First-principles data

Formula  Symmetry  Theory  Result
tetragonal Pt3BiP  P4mm, no. 99  DFT-PBEsol  cell volume per atom 18.0 Å^3/atom
CaMgZr2N4  P2/m  r²SCAN, of the electrons alone, at long wavelengths  refractive index 2.851; birefringence magnitude 0.354
Cr2MnB12  Pnnm  DFT-r2SCAN  cell volume per atom 7.3 Å^3/atom
hexagonal Li9MgB9  P-6m2, no. 187  DFT-r2SCAN  cell volume per atom 10.4 Å^3/atom
rhombohedral AgBiGe3Te5  R3m, no. 160  r²SCAN+rVV10  calculated bandgap 0.43 eV
tetragonal CsHSe  P4/nmm, no. 129  DFT-r2SCAN  energy above the convex hull of competing phases 21 meV/atom
PtGeO4  P2/m  DFT-r2SCAN  ΔEf -1.18 eV/atom
hexagonal hafnium nitride (HfN)  P6_3/mmc, no. 194  DFT-r2SCAN  energy above the convex hull of competing phases -61 meV/atom; density of states at the Fermi level 0.10 per eV per atom